First-principles data

| Crystal | Space group | System | Method | Strain perpendicular to the (0001) plane [%] |
|---|---|---|---|---|
| trigonal ScGe2SbTe5 | P3m1 | +1% (0001) biaxial strain | rev-vdW-DF2 | -0.801 |
| CuPt-ordered InP0.5As0.5 | R3m | +2% (0001) biaxial strain | GGA-PBEsol | -1.208 |
| rhombohedral Al2CS | R3m | -2.4% (0001) biaxial strain | GGA-PBE | 1.009 |
| rhombohedral Co3NiGe4 | R3 | -0.8% (0001) biaxial strain | GGA-PBEsol | 0.653 |
| trigonal PbSi5C6 | P3m1 | -1.2% (0001) biaxial strain | GGA-PBE | 0.271 |
| rhombohedral ordered NiGe0.25Si0.75 | R3 | -1% (0001) biaxial strain | GGA-PBE | 1.092 |
| rhombohedral cesium hexafluorobismuthate | R-3 | -1% (0001) biaxial strain | GGA-PBE | 0.383 |
| trigonal Co5PdNi4 | P3m1 | -0.75% (0001) biaxial strain | GGA-PBEsol | 0.486 |
| WMo2N3 | P-3m1 | -1.6% biaxial strain in the (0001) plane | GGA-PBEsol | 1.048 |
| rhombohedral Na2SnWO6 | R-3 | -0.75% (0001) biaxial strain | GGA-PBEsol | 0.598 |
| trigonal HfSnS4 | P3m1 | +1% (0001) biaxial strain | PBE+D3(BJ) | -0.621 |
| trigonal InGaAlP3 | P3m1 | -3% (0001) biaxial strain | GGA-PBE | 1.542 |
| hexagonal NbMoS2Se2 | P-6m2 | +1.5% (0001) biaxial strain | PBE+D3(BJ) | -0.614 |
| trigonal K3NaTe2O6 | P-3 | -2.4% (0001) biaxial strain | GGA-PBEsol | 0.734 |
| trigonal WVS2Se2 | P3m1 | +2% (0001) biaxial strain | PBE+D3(BJ) | -0.727 |
| WMo2ReS8 | P-6m2 | +2.4% biaxial strain in the (0001) plane | PBE+D3(BJ) | -0.956 |
| hexagonal IrRh2Co9 | P-62m | +0.75% (0001) biaxial strain | GGA-PBE | -0.449 |
| hexagonal lanthanum oxide | P6/mmm | +1% (0001) biaxial strain | GGA-PBEsol | -0.391 |
| rhombohedral GeSi3C | R3m | +1.2% (0001) biaxial strain | GGA-PBE | -0.458 |
| Cd2Zn2S3Se | P3m1 | +1.5% biaxial strain in the (0001) plane | GGA-PBEsol | -1.091 |
| trigonal Au3In2 | P-3m1 | +2% (0001) biaxial strain | GGA-PBE | -1.329 |
| hexagonal ordered W0.25Mo0.75S2 | P-6m2 | +1% (0001) biaxial strain | PBE+D3(BJ) | -0.336 |
| Ga8P7As | R3 | -1% biaxial strain in the (0001) plane | GGA-PBEsol | 0.537 |
| rhombohedral ordered GaAs0.25Sb0.75 | R3m | +3% (0001) biaxial strain | GGA-PBEsol | -1.479 |